Calculated properties

rhombohedral NbCrCN [R3m, no. 160] was studied in HISS, where its largest local magnetic moment (spin contribution) equals 2.505 μ_B.

Within r²SCAN, cubic Fe₃MnTe₄ [P-43m, no. 215] (remark: not the ground state) is found to have an electronic DOS in a window of about ±0.4 eV centered on the Fermi energy of 1.002 states/eV per atom, a near-E_F spin polarization of -35.84 % and a largest local magnetic moment (spin contribution) of 3.917 μ_B.

Within r²SCAN, monoclinic Ge₂Si₃C₃ [Pm, no. 6] is found to have an electronic DOS in a window of about ±0.4 eV centered on the Fermi energy of 0.161 states/eV per atom.

orthorhombic Cd₈SeTe₇ [Pmm2, no. 25] was studied in GGA-PBEsol, where its onset of the high-absorption region (α ≥ 10/μm) equals 2.099 eV, its optical reflectance for 589 nm light equals 31.17 % and its k (589 nm) equals 0.474.

Within DD-r²SCANH, a neutral Ni vacancy in UNiO4 [Imma] (24-atom cell) is found to have a theoretical largest eigenvalue gap in the neighborhood of the Fermi level of 0.709 eV, a theoretical ε(lowest unoccupied) − ε(highest occupied) of 0.000 eV, a M_tot per cell of 4 μ_B and a largest local magnetic moment (spin contribution) of 1.327 μ_B.

MgPt4Ni3Pd [Fmm2] was studied in GGA-PBEsol, where its B_0 equals 208 GPa.

Within EV93, trigonal Zn₃HgS₃Te(11-20) surface [P3m1, no. 156] (10.0 Å thick film) is found to have a conduction band minimum below the vacuum level of 3.55 eV.

The point defect Mn_Sc in 2H-CuScO₂ [P6₃/mmc, no. 194] (1 out of 8) was studied in r²SCAN (remark: doubtful: two programs disagree under PBEsol), where its substitution energy E_sub equals 4.78 eV.

The point defect Er_Ti in CsCl-type RuTi (1 out of 16) was studied in r²SCAN, where its electronic DOS in a window of about ±0.4 eV centered on the Fermi energy equals 0.371 states/eV per atom, its near-E_F spin polarization equals -33.64 %, its M_tot per cell equals 2.787 μ_B and its largest local magnetic moment (spin contribution) equals 2.865 μ_B.

Within rev-vdW-DF2, monoclinic In₃BiSb₂Te₉ [Cm, no. 8] (remark: doubtful: it includes the strain energy of another functional's geometry) is found to have a heat of formation of -0.19 eV per atom.

Ta4GaC3 [P63/mmc] was studied in r²SCAN, where its electronic DOS in a window of about ±0.4 eV centered on the Fermi energy equals 0.293 states/eV per atom.

Within GGA-PBEsol, the (001) surface of IrSbAs [P21/c] (8.8 Å film) is found to have a γ_surf of 1.31 J m⁻².

tetragonal TiZrHf₂N₄ [P4/mmm, no. 123] was studied in HSE12s, where its electronic DOS in a window of about ±0.4 eV centered on the Fermi energy equals 0.310 states/eV per atom.

The (11-20) surface of BaGaGeH [P3m1] (6.5 Å film) was studied in r²SCAN, where its conduction band minimum below the vacuum level equals 3.51 eV.

Within r²SCAN, the point defect Be_Zn (site 2 of 3) in 6H-zinc monosulfide (1 out of 18) is found to have a substitution energy E_sub of -0.31 eV.

Within BEEF-vdW, a sheet of WMoS4 [Cmm2] (1 layer) is found to have a conduction band minimum below the vacuum level of 4.41 eV.

monoclinic AuLa₂P₂O(110) surface [C2/m, no. 12] (4.0 Å thick film) was studied in vdW-DF-C09, where its theoretical energy band gap equals 1.37 eV.

monoclinic Ga₂In₄SbP₅ [C2, no. 5] was studied in HISS+SOC (remark: doubtful: it includes the strain energy of another functional's geometry), where its excess enthalpy over a mechanical mixture of P-4m2 In₂GaP₃ and P-4m2 In₂GaSb₃ equals 34.72 meV per atom.

Within AM05, a neutral C vacancy (next to 2 Si and 2 W) in WTi2SiC4 [Pm] (32-atom cell, from the pure elements) (remark: doubtful: it includes the strain energy of another functional's geometry) is found to have a formation enthalpy of 1.58 eV.

orthorhombic Ir₄V₂Ti₂ScY [C222, no. 21] was studied in WC (remark: doubtful: it includes the strain energy of another functional's geometry), where its heat of formation equals -0.62 eV per atom.

tetragonal RhMo₄V₅ [P4/mmm, no. 123] was studied in r²SCAN+SOC, where its electronic DOS in a window of about ±0.2 eV centered on the Fermi energy equals 0.730 states/eV per atom.

Within r²SCAN, TaNbNi [Fmmm] is found to have a lattice parameter a of 4.850 angstrom, a lattice parameter b of 8.679 angstrom and a unit-cell edge length c of 8.850 angstrom.

The point defect Hf_Bi (site 2 of 2) in triclinic bismuth orthotantalate (1 out of 4) was studied in HSE (remark: doubtful: it includes the strain energy of another functional's geometry), where its substitution energy E_sub equals -4.38 eV.

Within WC, the point defect Si_Ga (next to 6 Co and 2 Fe) in monoclinic Ga₆Co₅Fe [C2/m, no. 12] (1 out of 12) is found to have an electronic DOS in a window of about ±0.4 eV centered on the Fermi energy of 0.569 states/eV per atom.